Simulation summary

Q: What does BEEF-vdW on rescaled rev-vdW-DF2 geometries give for the TiN(100) surface with one N atom 2.1 Å below it replaced by S (remark: the same calculation in rev-vdW-DF2 missed its lab check on pure metals)?
A: The substitution energy (S taken from gaseous H2S minus H2, N returned to gaseous NH3 minus 3/2 H2) is 2.69 eV and the E_segr from a like site at 4.3 Å depth to this site (negative if exothermic) is 0.27 eV.

Task: estimate the HSE06 ΔSCF on r²SCAN+rVV10 geometries result for a Cl atom (in Cl3Ti; bonded to Ti, and to Ti of the surface) of the adsorbed product of the step O-H* + TiCl4 → O-TiCl3* + HCl on anatase TiO₂(001) hydroxylated to 4.7 terminal OH groups/nm² (surface coverage 0.78 nm⁻²) (remark: not checked against measurements; the real surface's full reconstruction is left out; the product may have lower forms).
Answer: Cl 2p3/2 BE shift (reference: Cl attached to Ti in TiCl₄ vapor) -1.96 eV